DFT results

* FrCrSe2 (R-3m), (11-20) surface, 7.7 Å film: LAK E_vac − E_CBM 2.76 eV
* (101) La1 O1 P1 Zn1 surface (No. 129), 10.9 Å film: PET-OMAD-S (machine-learned potential) surface energy σ 0.66 J/m^2
* calcium ruthenium rhodium oxide Ca2RuRhO6 (No. 12): HSE06 (remark: doubtful: it includes the strain energy of another functional's geometry) E_f -1.81 eV/atom
* Sr6ZnIn intermetallic (No. 12), K-on-Sr substitution (KSr) (12-fold site), 1 in 24: r2SCAN energy of substitution 0.41 eV